Calculated properties

When Zn<sub>2</sub>MnTa<sub>2</sub>O<sub>8</sub> (C2/c, #15) is calculated with r²SCAN+rVV10, the ΔH<sub>f</sub> is -2.55 eV per atom.

We ran r2SCAN on tetragonal rubidium mercury tin telluride Rb2HgSnTe4 (110) (I-42m) (remark: may be polar) and found that its surface energy is 0.41 J m⁻².